Calculated properties

monoclinic Tl2Pb3CeSe6 (space group C2/m); r²SCAN+rVV10; thallium 6s occupation number per atom: 1.9; centre of gravity of the occupied Tl 6s states with respect to the top of the valence band: -4.22 eV; thallium 6p occupation number per atom: 1.1; lead 6s occupation number per atom: 1.9; centre of gravity of the occupied Pb 6s states with respect to the top of the valence band: -7.29 eV; lead 6p occupation number per atom: 1.6
tetragonal Ca4Mg3Cu (space group P4/mmm); DFT-r2SCAN; ε_2^inter(0.5 eV): 33; ε_2^inter(0.75 eV): 8.7; ε_2^inter(1 eV): 5.3; ε_2^inter(1.25 eV): 10; ε_2^inter(1.5 eV): 7.9; ε_2^inter(2 eV): 7.0
monoclinic Na3Mg2NpO6 (space group C2/m); DFT-HSE06; calculated min. direct gap: 3.10 eV
rhombohedral Y8As3PSe4 (space group R-3m); DFT-r2SCAN; shear elastic modulus: 53.5 GPa; Young modulus: 132 GPa; Poisson ratio: 0.23; calculated density: 5.51 g/cm3; bulk modulus −V(∂P/∂V): 81.6 GPa; elastic anisotropy (universal index): 0.73
tetragonal Y2MgIn2 (space group P4/mbm); DFT-r2SCAN; mean Bader basin volume V_Bader of Y: 19.4 Å3; mean Bader basin volume V_Bader of Mg: 12.7 Å3; mean Bader basin volume V_Bader of In: 41.5 Å3
Ba3Sr5Mo8O24 (space group P222); r²SCAN+U; formation enthalpy: -2.6 eV atom⁻¹
K3PrTb2Se6 (space group C2/m); DFT-HSE06 (remark: 4f levels left out); calculated min. direct gap: 3.14 eV
triclinic C2H14F4O5SZr (space group P-1); r²SCAN+rVV10; electron effective mass: 26.00 m0